First-principles data

SrMoAsO6 in P312 | r²SCAN | formation enthalpy -2.14 eV/atom
titanium sulfide Ti2S in P-3m1, #164 | PET-OMAD-S (machine-learned potential) | isotropic shear modulus μ (Hill approximation) 66.08 GPa | VRH Young's modulus 168.1 GPa | elastic modulus C11 214.2 GPa | elastic modulus C12 47.68 GPa | elastic modulus C13 93.12 GPa | elastic modulus C33 215.8 GPa
TiMoVCrC2 in P4mm | PBEsol+DMFT | largest lasting magnetic moment of any d shell in the paramagnetic regime 0.184 Bohr magnetons | largest equal-time local magnetic moment of any d shell 1.921 Bohr magnetons | ratio of the quasiparticle effective mass to the band mass 1.186
ordered Mo0.5W0.5V4 in P-1, #2 | PET-OMat-S (machine-learned potential) | formation enthalpy -0.04 eV/atom